Calculated properties

The reaction Hf(hfac)4* → Hf vacancy + Hf(hfac)4(g) at a top Hf atom (originally bonded to 6 F) on amorphous-phase HfF4 (surface area of 1.39 nm² per cell) was studied in HSE06-D3(BJ)//r2SCAN+rVV10 (remark: not checked against measurements; a state may be metastable; crowded by its periodic images; one site of one small amorphous model), where its desorption energy of the etching product equals 1.31 eV. The reaction Al(CH3)2* + F* → Al vacancy + AlF(CH3)2(g) at a top Al atom (originally bonded to 5 F) on (11-20) facet of α-AlF3 (surface area of 1.39 nm² per cell) was studied in rev-vdW-DF2//r2SCAN+rVV10 (remark: not checked against measurements; a state may be metastable), where its desorption energy of the etching product equals 2.16 eV. Within r2SCAN+rVV10, the reaction Zr* + 4 F* → Zr vacancy + ZrF4(g) at a top Zr atom (originally bonded to already come out onto the surface, 6.4 Å from its site, and has 6 F) on F-covered monoclinic ZrO2(-111), 18.0 F atoms/nm² (rebuilt surface, 1.33 nm² simulation cell) (remark: not checked against measurements; the surface has many rebuilt forms, and lower ones may exist; the surface is metastable, as it has a lower form) is found to have a desorption energy of the etching product of 2.53 eV. Within RPBE//r2SCAN+rVV10, the reaction Ni(NH3)2* + 2 Cl* → NiCl2(NH3)2(g) at the added Ni atom (originally bonded to 4 Cl) on NiCl2(10-14) carrying one additional NiCl2 formula unit (surface area of 1.44 nm² per cell) (remark: not checked against measurements; another spin state is close in energy) is found to have a desorption energy of the etching product of -0.07 eV. The reaction Al(hfac)* + 2 F* → Al vacancy + AlF2(hfac)(g) at a top Al atom (originally bonded to 4 F and 2 O) on amorphous-phase AlOF (rebuilt surface, 1.39 nm² simulation cell) was studied in r2SCAN+rVV10 (remark: not checked against measurements; a state may be metastable; one site of one small amorphous model), where its desorption energy of the etching product equals 4.98 eV. Within r2SCAN+rVV10, the reaction Ga(PMe3)* + 3 F* → Ga vacancy + GaF3(PMe3)(g) at a top Ga atom (originally bonded to 3 F and 2 O) on fluorinated β-phase Ga2O3(010) with 11.6 F per square nanometre (surface area of 1.37 nm² per cell) (remark: not checked against measurements; the surface is metastable, as it has a lower form) is found to have a desorption energy of the etching product of 5.64 eV. Within RPBE//r2SCAN+rVV10, the reaction Co(Me2amd)* → Co(Me2amd)(g) (Me2amd = N,N'-dimethylacetamidinate) at the added Co atom (originally bonded to 3 Co) on Co(0001) surface with an adatom (surface area of 1.31 nm² per cell) (remark: not checked against measurements; a state may be metastable) is found to have a desorption energy of the etching product of 2.65 eV. The reaction Zn(py)* + 2 F* → Zn vacancy + ZnF2(py)(g) (py = pyridine) at a top Zn atom (originally bonded to 4 F and 1 O) on fluorinated wurtzite ZnO(10-10), with 11.9 F per nm² (1.34 nm² cell) was studied in RPBE//r2SCAN+rVV10 (remark: not checked against measurements; a state may be metastable; the surface is metastable, as it has a lower form), where its desorption energy of the etching product equals 0.41 eV.